Calculated properties

According to DFT-r2SCAN, TaCrIr2 (#123) has a Fermi-level DOS projected onto Ta 5d orbitals (per eV per Ta atom) of 0.23, a Fermi-level DOS projected onto Cr 3d orbitals (per eV per Cr atom) of 0.43 and a Fermi-level DOS projected onto Ir 5d orbitals (per eV per Ir atom) of 0.23.
At the DFT-r2SCAN level, La5Mn2B6 (#166) shows a B 2p electron count per atom (filled states) of 2.4 and an EF-referenced center of mass of the occupied B 2p partial DOS of -4.16 eV.